Computed values

gaseous AsO2I, name: iododioxoarsenic; CCSD(T)//ωB97X-D3(BJ) (remark: not checked against measurements); vertical IP: 10.90 eV; adiabatic ionization energy (AIE): 10.93 eV; adiabatic electron affinity (EA_a): 2.93 eV
Si–N bond rupture upon H2SO4 attack on the silicon nitride model compound Si(NH2)3-NH2 in aqueous media, associative route in 1 M pre-associated etchant with 3 extra explicit solvent waters, an alternative to the lowest-lying route located; r2SCAN-D4/SMD//B3LYP-D4 (remark: this method missed its lab check; ωB97M-V's Si-N barriers are far below those from measured etch rates); activation free energy at 25 °C (largest rise from the reactants or any earlier minimum): 38.5 kJ/mol